DFT results

monoclinic SbP₄O₁₂ (C2/c) was studied in r2SCAN meta-GGA, where its distance to the next valence band of its spin equals 0.00 eV.
trigonal RhTlKF₆ (P312) was studied in r2SCAN meta-GGA, where its distance to the next valence band of its spin equals 0.08 eV.
trigonal ReLiNaBr₆ (P3̄1c) was studied in r2SCAN+rVV10, where its distance to the next valence band of its spin equals 0.00 eV.
Within r2SCAN+U, trigonal Co₂Ac₃NaO₉ (P321) is found to have a distance to the next valence band of its spin of 0.05 eV.
tetragonal SnFeZnO₄ (P4₁22) was studied in r2SCAN+U, where its distance to the next valence band of its spin equals 0.06 eV.
Within r2SCAN+U, monoclinic Fe₄Y₂Ba₆O₁₅ (P2/c) is found to have a distance to the next valence band of its spin of 0.00 eV.
Within r2SCAN+U, monoclinic Mn₂CaO₄ (P2₁/m) is found to have a distance to the next valence band of its spin of 0.00 eV.
Within r2SCAN+U, rhombohedral dicobalt trisulfate (R3̄c) is found to have a distance to the next valence band of its spin of 0.14 eV.
trigonal WTiMnO₆ (P3̄1c) was studied in r2SCAN+U, where its distance to the next valence band of its spin equals 0.04 eV.
monoclinic TiCeNa₂Cl₈ (P2/m) was studied in r2SCAN+U+rVV10, where its distance to the next valence band of its spin equals 1.17 eV and its distance to the valence top of the other spin equals 2.53 eV.
Within r2SCAN+U, monoclinic Mn₃Sr₂O₈ (C2/m) is found to have a distance to the next valence band of its spin of 0.18 eV.
Within r2SCAN+U, Ac2MnSnO6 (C2/m) is found to have a distance to the next valence band of its spin of 0.33 eV.
orthorhombic MoLa₃O₇ (P2₁2₁2₁) was studied in r2SCAN+U, where its distance to the next valence band of its spin equals 0.00 eV.
Within r2SCAN+U+rVV10, monoclinic Co₃Tl₂Br₈ (C2/m) is found to have a distance to the next valence band of its spin of 0.04 eV.
Within r2SCAN+rVV10, monoclinic PaLa₂Rb₂S₆ (C2/m) is found to have a distance to the next valence band of its spin of 2.24 eV and a distance to the valence top of the other spin of 2.29 eV.
Within r2SCAN meta-GGA, monoclinic Ti₂AlAg₂S₆ (C2/m) is found to have a distance to the next valence band of its spin of 0.38 eV.